DFT results

Crystal	System	Method	Remark	Bond cleavage energy at 0 K [eV]
gas-phase dissociation MoCl2(PMe3)2 → MoCl2(PMe3) + PMe3	-	r²SCAN-D4//ωB97X-D3(BJ)	not checked against measurements; a ground state's spin is unsure	1.46
gas-phase dissociation Ir(acac)(C4H6) → Ir(C4H6) + acac	acac: acetylacetonato, ligand: butadiene	PBE0-D3(BJ)//ωB97X-D3(BJ)	not checked against measurements	5.13
gas-phase dissociation ZnEt2(thf) → ZnEt2 + THF	thf: tetrahydrofuran	B2GP-PLYP-D3(BJ)//ωB97X-D3(BJ)	not checked against measurements	0.35
gas-phase dissociation BCl(NMe2)2 → B(NMe2)2 + Cl	-	r²SCAN-D4//ωB97X-D3(BJ)	not checked against measurements	5.07
gas-phase dissociation SbCl2(OEt) → SbCl2 + OEt	-	B2GP-PLYP-D3(BJ)//ωB97X-D3(BJ)	not checked against measurements; a structure keeps a stray imaginary mode	3.17
vapor-phase elimination of atomic O from PbOF to give PbF	-	B2GP-PLYP-D3(BJ)//ωB97X-D3(BJ)	not checked against measurements	2.64
vapor-phase elimination of atomic Cl from SeCl(SH) to give Se(SH)	-	B2GP-PLYP-D3(BJ)//ωB97X-D3(BJ)	not checked against measurements	2.31
vapor-phase elimination of atomic O from GaO2 to give GaO	-	PBE0-D3(BJ)//ωB97X-D3(BJ)	not checked against measurements	3.02
gas-phase dissociation AlH2(iPr) → AlH(iPr) + H	-	ωB97M-V//ωB97X-D3(BJ)	not checked against measurements	3.62
gas-phase dissociation GeCl(NMe2)2 → GeCl(NMe2) + NMe2	-	B2GP-PLYP-D3(BJ)//ωB97X-D3(BJ)	not checked against measurements	0.95
gas-phase dissociation B(tBu)Cl2 → BCl2 + tBu	-	PBE0-D3(BJ)//ωB97X-D3(BJ)	not checked against measurements	3.90
gas-phase dissociation GeMe3Cl → GeMe3 + Cl	-	PBE0-D3(BJ)//ωB97X-D3(BJ)	not checked against measurements	4.45
vapor-phase elimination of atomic H from CH3CHF to give C2H3F	parent molecule: 1-fluoroethyl radical	PBE0-D3(BJ)//ωB97X-D3(BJ)	not checked against measurements	1.65
gas-phase dissociation SnCl3(OSiMe3) → SnCl2(OSiMe3) + Cl	-	B2GP-PLYP-D3(BJ)//ωB97X-D3(BJ)	not checked against measurements	3.58
gas-phase dissociation CdMe2 → CdMe + CH3	-	r²SCAN-D4//ωB97X-D3(BJ)	not checked against measurements	2.43
gas-phase dissociation Te(tBu)F → Te(tBu) + F	-	B2GP-PLYP-D3(BJ)//ωB97X-D3(BJ)	not checked against measurements	3.56
removal of OH from gaseous MoO(OH) to leave MoO	-	r²SCAN-D4//ωB97X-D3(BJ)	not checked against measurements	4.88
vapor-phase elimination of atomic I from WI5 to give WI4	-	CCSD(T)//ωB97X-D3(BJ)	not checked against measurements	1.12
removal of CO from gaseous Mo(CO)2(NO) to leave Mo(CO)(NO)	-	r²SCAN-D4//ωB97X-D3(BJ)	not checked against measurements; a ground state's spin is unsure	1.93
vapor-phase elimination of atomic Cl from BOCl2 to give BOCl	-	r²SCAN-D4//ωB97X-D3(BJ)	not checked against measurements	1.38
removal of CO from gaseous CoCl(CO)3 to leave CoCl(CO)2	-	B2GP-PLYP-D3(BJ)//ωB97X-D3(BJ)	not checked against measurements; a ground state's spin is unsure	1.09
gas-phase dissociation SnHEt → SnH + C2H5	-	B2GP-PLYP-D3(BJ)//ωB97X-D3(BJ)	not checked against measurements	2.10
gas-phase dissociation PHEt → PH + C2H5	-	ωB97M-V//ωB97X-D3(BJ)	not checked against measurements	2.80
gas-phase dissociation GaMe2(iPr) → GaMe(iPr) + CH3	-	CCSD(T)//ωB97X-D3(BJ)	not checked against measurements	3.24
gas-phase dissociation Ti(NMe2)3 → Ti(NMe2)2 + NMe2	-	ωB97M-V//ωB97X-D3(BJ)	not checked against measurements	3.57
vapor-phase elimination of atomic I from NbI2 to give NbI	-	B2GP-PLYP-D3(BJ)//ωB97X-D3(BJ)	not checked against measurements; includes a large, rough spin-orbit shift	3.66
vapor-phase elimination of atomic H from PHBr to give PBr	-	PBE0-D3(BJ)//ωB97X-D3(BJ)	not checked against measurements	2.97
removal of CO from gaseous Mo(CO)5 to leave Mo(CO)4	-	PBE0-D3(BJ)//ωB97X-D3(BJ)	not checked against measurements	1.69
the gas-phase dissociation NiOI → NiO + I	-	r²SCAN-D4//ωB97X-D3(BJ)	not checked against measurements	2.56
the gas-phase dissociation Zn(OSiMe3) → Zn + OSiMe3	-	r²SCAN-D4//ωB97X-D3(BJ)	not checked against measurements	2.06
gas-phase dissociation CuMe2 → CuMe + CH3	-	ωB97M-V//ωB97X-D3(BJ)	not checked against measurements; the double hybrid and the other functionals disagree	1.21
gas-phase dissociation SH(OiPr) → S(OiPr) + H	-	PBE0-D3(BJ)//ωB97X-D3(BJ)	not checked against measurements	3.10